Simulation summary

According to PBEsol, 4H-Au [P6$_3$/mmc] has a minimum optical phonon frequency ω$_{min}$ at the Γ point (imaginary modes negative) of 28.96 cm^-1. At the PBE level, hexagonal TaCr$_5$N$_6$ [P$\bar{6}$m2] (at a pressure of 3 GPa) shows a mean atomic volume of 8.5 Å³ per atom. At the PBE level, KHF2 [I4/mcm] (remark: doubtful) shows a hole conductivity effective mass (directional harmonic mean) of 4.656 m_0. At the PET-OMAD-S (machine-learned potential) level, orthorhombic WVSi$_2$ [Pmm2] (+3.6% equibiaxial strain in (010)) shows a mean atomic volume of 14.1 Å³ per atom.